{"compound": "monoclinic HfO₂", "system": "(Zr_Hf + Oᵢ) complex, charge -1, spin 1/2, about C1 symmetry, nucleus: O with 2 O at 2.03 to 2.31 Å, 2 Hf at 2.10 to 2.18 Å and 1 Zr at 2.35 Å, part of the defect and with the most spin", "method": "r2SCAN on HSE06 geometries", "remark": "this charge is never the stable one; in a test radical the isotropic part was over 25% off the all-electron value", "isotropic ¹⁷O hyperfine constant A_iso [MHz]": -87.2, "electron–nuclear dipolar coupling constant T for ¹⁷O (A∥ = A_iso + 2T) [MHz]": -93.0}
{"compound": "monoclinic ZrO₂", "space_group": "P2₁/c, #14", "system": "(Sc_Zr + Ti_Zr) complex, charge 0, spin 1/2, about C1 symmetry, nucleus: O with 3 Zr at 2.04 to 2.18 Å, 2.9 Å from the atom with the most spin", "method": "PBEsol on HSE06 geometries", "remark": "a lower, rearranged state exists", "isotropic ¹⁷O hyperfine constant A_iso [MHz]": -2.58, "electron–nuclear dipolar coupling constant T for ¹⁷O (A∥ = A_iso + 2T) [MHz]": -7.29, "¹⁷O quadrupolar coupling constant CQ [MHz]": -0.93, "net unpaired spin inside the atomic Voronoi polyhedron [electrons]": 0.046}
{"compound": "ordered Hf₀.₅Zr₀.₅O₂", "space_group": "Pc, #7", "system": "(F_O + Ga_Hf) complex, polar orthorhombic phase, Hf and Zr in alternate (001) planes, charge -1, spin 1/2, on the O site with 2 Hf and 1 Zr at a mean 2.11 Å, about C1 symmetry, nucleus: O with 1 Ga at 1.97 Å, 1 Hf at 2.09 Å and 1 Zr at 2.10 Å, 1.97 Å from the atom with the most spin", "method": "DD-PBE0 on HSE06 geometries", "remark": "this charge is never the stable one", "isotropic ¹⁷O hyperfine constant A_iso [MHz]": -112, "electron–nuclear dipolar coupling constant T for ¹⁷O (A∥ = A_iso + 2T) [MHz]": -12.0, "¹⁷O quadrupolar coupling constant CQ [MHz]": -2.71, "net unpaired spin inside the atomic Voronoi polyhedron [electrons]": 0.084}
{"compound": "α-Al2O3", "space_group": "R-3c", "system": "Zn on Al's site next to interstitial Cu, charge +1, spin 1/2, about C1 symmetry, nucleus: O with 4 Al at 1.93 to 2.08 Å and 1 Cu at 1.96 Å, 1.96 Å from the atom with the most spin", "method": "DD-PBE0 on HSE06 geometries", "isotropic ¹⁷O hyperfine constant A_iso [MHz]": -33.9, "electron–nuclear dipolar coupling constant T for ¹⁷O (A∥ = A_iso + 2T) [MHz]": -13.2, "¹⁷O quadrupolar coupling constant CQ [MHz]": 2.30, "net unpaired spin inside the atomic Voronoi polyhedron [electrons]": 0.067}